DFT results

According to r²SCAN+U, pyroxene CaMnGe<sub>2</sub>O<sub>6</sub> has a magnetic moment per atom of 0.0 Bohr magnetons per atom.
According to r²SCAN+U, Y<sub>2</sub>FeSbO<sub>7</sub> (Imma, no. 74) has a magnetic moment per atom of 0.0 Bohr magnetons per atom.
At the r2SCAN meta-GGA level, Ti2Se (Pnnm) shows a magnetic moment per atom of 0.0 Bohr magnetons per atom.
According to r2SCAN meta-GGA, Cu<sub>2</sub>FeSiS<sub>4</sub> (Pmn2<sub>1</sub>, no. 31) has a magnetic moment per atom of 0.0 Bohr magnetons per atom.
According to r2SCAN meta-GGA, La<sub>3</sub>GaCrS<sub>7</sub> (P6<sub>3</sub>, no. 173) has a magnetic moment per atom of 0.0 Bohr magnetons per atom.
According to r²SCAN+U, Sr<sub>2</sub>NiRhO<sub>6</sub> (I4/m, no. 87) has a magnetic moment per atom of 0.0 Bohr magnetons per atom.
At the r2SCAN meta-GGA level, Mn2Ru(CN)6 (P-31m) shows a magnetic moment per atom of 0.0 Bohr magnetons per atom.
At the r2SCAN meta-GGA level, Eu<sub>2</sub>VO<sub>4</sub> (I4/mmm, no. 139) shows a magnetic moment per atom of 0.0 Bohr magnetons per atom.
According to r²SCAN+U, SrCoTeO<sub>6</sub> (C2, no. 5) has a magnetic moment per atom of 0.0 Bohr magnetons per atom.
At the r²SCAN+U level, MnCrVO4 (Imma) shows a magnetic moment per atom of 0.1 Bohr magnetons per atom.
According to r²SCAN+U, NiGeF<sub>6</sub> (R-3, no. 148) has a magnetic moment per atom of 0.0 Bohr magnetons per atom.
At the r2SCAN meta-GGA level, MnAlCr<sub>4</sub>S<sub>8</sub> (F-43m, no. 216) shows a magnetic moment per atom of 0.6 Bohr magnetons per atom.